Simulation summary

YZrNO₂ (I2₁2₁2₁, #24) was studied in DD-PBE0, where its calculated E_g^dir equals 4.031 eV.